Simulation summary

Task: estimate the LAK result for a substitutional Ta impurity at the Nb site (TaNb) (site 2 of 2) in trigonal HfMo3N6Nb2 (space group P312, #149) (1 out of 6) (remark: doubtful: it includes the strain energy of another functional's geometry).
Answer: substitution energy 0.18 eV

Q: What does OFR2 give for a substitutional Al impurity at the Os site (AlOs) in rhombohedral Cl6Li2Os (space group R-3, #148) (1 out of 4) (remark: doubtful: it includes the strain energy of another functional's geometry)?
A: The substitution energy is -4.49 eV.

Task: estimate the GGA-PBEsol result for a substitutional H impurity at the O site (HO) (4-fold site) in fergusonite NbO4Y (1 out of 16).
Answer: substitution energy 5.31 eV

Q: What does r2SCAN meta-GGA give for a substitutional Pb impurity at the Ta site (PbTa) in monoclinic Mo2Si3Ta2W (space group C2/c, #15) (1 out of 8)?
A: The substitution energy is 4.99 eV.

Task: estimate the GGA-PBEsol result for Sn substituting for Bi in Fr3Bi (space group Fm-3m) (1 in 8).
Answer: substitution energy 1.38 eV

Task: estimate the HSE06 hybrid DFT result for a substitutional Ag impurity at the Zn site (AgZn) in tetragonal In2Se4Zn (space group I41/amd, #141) (1 out of 4) (remark: doubtful: it includes the strain energy of another functional's geometry).
Answer: substitution energy 1.89 eV

Q: What does BEEF-vdW give for a substitutional Zr impurity at the vanadium site (Zr_V) in trigonal Te2V (space group P-3m1, #164) (1 out of 9) (remark: doubtful: it includes the strain energy of another functional's geometry)?
A: The substitution energy is -1.58 eV.

Task: estimate the GGA-PBEsol result for Mo substituting for La in delafossite LaCuO2 (space group R-3m) (1 in 13).
Answer: substitution energy 6.25 eV

Task: estimate the GGA-PBEsol result for Co substituting for Ni in SrNiCuZn (space group R3m) (1 in 8).
Answer: substitution energy 0.76 eV

Task: estimate the r²SCAN+D3(BJ) result for a substitutional Se impurity at the Te site (SeTe) (6-fold site) in alpha-Bi2Te3 (1 out of 21).
Answer: substitution energy -0.27 eV

Task: estimate the r²SCAN+D3(BJ) result for a substitutional In impurity at the Ga site (InGa) (4-fold site) in monoclinic AlGa4N3P2 (space group C2, #5) (1 out of 12).
Answer: substitution energy 1.00 eV

Q: What does GGA-PBEsol give for a substitutional Hf impurity at the Ti site (HfTi) in trigonal Al2C4Ta5Ti (space group P3m1, #156) (1 out of 4)?
A: The substitution energy is 0.22 eV.

Q: What does optB86b-vdW give for a substitutional Pb impurity at the Sn site (PbSn) in tetragonal ordered Sn0.125Ge0.625Si0.25 (space group I-4, #82) (1 out of 5) (remark: doubtful: it includes the strain energy of another functional's geometry)?
A: The substitution energy is 0.71 eV.

Task: estimate the r2SCAN meta-GGA result for Sn substituting for Bi in Ag4BiSb (space group F-43m) (1 in 4) (remark: doubtful).
Answer: substitution energy -0.07 eV

Task: estimate the SevenNet-l3i5+D3(BJ) (machine-learned potential) result for a substitutional Cl impurity at the S site (ClS) in orthorhombic BrLuS (space group Pmmn, #59) (1 out of 8).
Answer: substitution energy 0.06 eV

Task: estimate the vdW-DF3-opt1 result for a substitutional Ag impurity at the Pd site (AgPd) in orthorhombic Ca2PdPtSn4 (space group Amm2, #38) (1 out of 4) (remark: doubtful: it includes the strain energy of another functional's geometry).
Answer: substitution energy 1.26 eV

Task: estimate the r2SCAN meta-GGA result for a substitutional Cl impurity at the Te site (ClTe) (8-fold site) in tetragonal PbTe3Tl4 (space group I4/mcm, #140) (1 out of 12) (remark: doubtful).
Answer: substitution energy -0.60 eV

Q: What does DFT-LDA give for a substitutional Al impurity at the Hg site (AlHg) (site 1 of 2) in monoclinic AgHg2InS4 (space group Cm, #8) (1 out of 8) (remark: doubtful: it includes the strain energy of another functional's geometry)?
A: The substitution energy is -1.49 eV.

Task: estimate the HSE06 hybrid DFT result for a substitutional Te impurity at the S site (TeS) in monoclinic Pb3SSe2 (space group C2/c, #15) (1 out of 6) (remark: doubtful: it includes the strain energy of another functional's geometry).
Answer: substitution energy 0.32 eV

Task: estimate the SevenNet-l3i5 (machine-learned potential) result for a substitutional Ru impurity at the Mn site (RuMn) in rock salt MnN (space group Fm-3m, #225) (1 out of 16) (remark: not the ground state).
Answer: substitution energy 1.90 eV

Q: What does GGA-PBEsol give for a substitutional P impurity at the B site (PB) (site 1 of 3) in tetragonal B4Y (space group P4/mbm, #127) (1 out of 32)?
A: The substitution energy is 3.37 eV.

Q: What does SevenNet-l3i5 (machine-learned potential) give for a substitutional Ge impurity at the Al site (GeAl) (9-fold site) in trigonal Al5La3Ni (space group P31m, #157) (1 out of 15)?
A: The substitution energy is -0.93 eV.

Q: What does r2SCAN meta-GGA give for a substitutional Mg impurity at the Ag site (MgAg) (site 4 of 5) in monoclinic Ag5Al4Cu (space group Pm, #6) (1 out of 20)?
A: The substitution energy is -0.03 eV.

Q: What does HSE06+D3(BJ) give for a substitutional Hf impurity at the Sn site (HfSn) in triclinic Se4SnTi (space group P-1, #2) (1 out of 4) (remark: doubtful: it includes the strain energy of another functional's geometry)?
A: The substitution energy is -3.41 eV.

Task: estimate the r²SCAN+D3(BJ)-ATM result for F substituting for C (6-fold site) in rhombohedral Al4C3 (space group R-3m) (1 in 21).
Answer: substitution energy -0.62 eV

Q: What does HSE06 hybrid DFT give for N substituting for As in NiAs-type AlAs (space group P63/mmc) (1 in 24)?
A: The substitution energy is 0.34 eV.

Task: estimate the r2SCAN meta-GGA result for a substitutional Ti impurity at the Zr site (TiZr) (5-fold site) in triclinic N3Zr4 (space group P-1, #2) (1 out of 16).
Answer: substitution energy 0.36 eV

Q: What does MS-PBEl give for a substitutional Zr impurity at the Ti site (ZrTi) in Cu3Au-type Ir3Ti (1 out of 8) (remark: doubtful: it includes the strain energy of another functional's geometry)?
A: The substitution energy is 0.24 eV.

Q: What does optPBE-vdW give for a substitutional Rh impurity at the Co site (RhCo) in hexagonal CoGeMn (space group P63/mmc, #194) (1 out of 12) (remark: doubtful: it includes the strain energy of another functional's geometry)?
A: The substitution energy is -0.22 eV.

Task: estimate the r2SCAN meta-GGA result for a substitutional Zr impurity at the In site (ZrIn) in monoclinic InLa2O6Sc (space group P21/c, #14) (1 out of 4).
Answer: substitution energy -3.13 eV

Task: estimate the DFT-LDA result for Al substituting for Zn (site 1 of 2) in beta-ZnP2 (space group P21/c) (1 in 8).
Answer: substitution energy 0.21 eV

Task: estimate the DFT-LDA result for a substitutional Pb impurity at the Ge site (PbGe) in L12 Fe3Ge (1 out of 8) (remark: doubtful: it includes the strain energy of another functional's geometry).
Answer: substitution energy 2.62 eV